r2SCAN+D3(BJ) run on CdZnCl2Br2 (space group Cm) finished: electron effective mass m* = 0.33 m₀
GLLB-SC run on hexagonal boron nitride finished: electron effective mass m* = 0.67 m₀
GGA-PBEsol run on ordered Zr0.75Ti0.25O2 (space group C222) finished: electron effective mass m* = 0.79 m₀
r²SCAN run on cubic potassium hexabromostannate, on the lattice of K2SeBr6 finished: electron effective mass m* = 0.31 m₀
GGA-PBEsol run on rutile titanium dioxide, at 12 GPa (remark: doubtful) finished: electron effective mass m* = 0.79 m₀; vs experiment: TiO2 (anatase, I41/amd) at ambient pressure: electron mass = 1 m_e (single crystal)
r²SCAN run on lanthanum scandate (LaScO3) (space group I4/mcm) finished: electron effective mass m* = 0.81 m₀
LDA run on beta-InGaO3 finished: electron effective mass m* = 0.20 m₀
LDA run on MgSnS2 (space group P4/nmm), at 4 GPa finished: electron effective mass m* = 0.42 m₀
TPSS run on YLuSi2O7 (space group C2) finished: electron effective mass m* = 0.47 m₀
GGA-PBE run on AuGaBr4, free-standing 2D crystal (remark: doubtful) finished: electron effective mass m* = 0.67 m₀
TPSS run on BiSbSe3, sheet finished: electron effective mass m* = 0.12 m₀
GLLB-SC run on ordered Hf0.5Zr0.5S2 (space group P-3m1) finished: electron effective mass m* = 0.66 m₀
PBE+D3 run on HgInAlTe4 (space group I-4) finished: electron effective mass m* = 0.11 m₀
GGA-PBEsol run on anti-Ruddlesden-Popper Ca4Sb2O, +1.6% biaxial strain in the (001) plane, other dimensions held finished: electron effective mass m* = 0.22 m₀
GGA-PBEsol run on Ga4Al3As7 (space group Cm), Cm order with 48% unlike pairs finished: electron effective mass m* = 0.06 m₀
TPSS run on CdInAlTe4, free-standing 2D crystal finished: electron effective mass m* = 0.14 m₀